{"formula": "Fe4Co8Si3Ge", "sg": "Pm-3m", "xc": "MS2", "remark": "doubtful: it includes the strain energy of another functional's geometry", "energy of mixing from FeCo2Ge and FeCo2Si in the Fm-3m structure [meV/atom]": 1.710}